DFT results

formula & case & theory & remark & log10 of the net turnover frequency in s⁻¹ at 150 °C, neglecting competing reactions & log10 of the net turnover frequency in s⁻¹ at 250 °C, neglecting competing reactions & log10 of the net turnover frequency in s⁻¹ at 350 °C, neglecting competing reactions \\
\hline
amorphous SiO$_2$ film surface with an areal OH density of 4.1/nm² & reaction O-H* + Ru(EtCp)(dmpd) → O-Ru(EtCp)* + Hdmpd (Ru(EtCp)(dmpd) = (2,4-dimethylpentadienyl)(ethylcyclopentadienyl)ruthenium) at a full inhibitor layer of acetic acid (bound by AcOH + OH* → C2H3O2* + H2O; 3.4 per nm²), less one molecule per cell,, 1.45 nm² cell, gas at 10 Pa & transition-state theory on optB88-vdW//r2SCAN+rVV10 & not checked against measurements; one patch of a glass that a learned potential made; the slab has a lower form; with estimated vibrations & -4.9 & -4.2 & -3.8 \\